LiAsSe₂ (C2/m), neutral Se-on-As antisite, 32-atom cell
functional: r2SCAN
mean outward shift of the defect site's first shell of neighbours: 0.062 Å
largest shift of a host atom: 0.166 Å

Ni₂Cu(11-20) slab (P-3m1), 3.8 Å film
functional: LDA
net magnetic moment: 0.41 μB per atom